[r2SCAN] amorphous InGaZnO4 of low density (5.24 g/cm³), In atom (bonded to 5 O; 3.88 Å from the defect) at interstitial H (charge +1; as a hydroxyl; nearest metals Zn at 2.4 Å, Zn at 2.5 Å, In at 2.7 Å, Ga at 3.5 Å and In at 3.6 Å) (remark: such values missed their lab check, which had only other elements; a learned potential made the glass): C_Q(¹¹⁵In) = 130 MHz, electric-field-gradient (EFG) asymmetry η = 0.43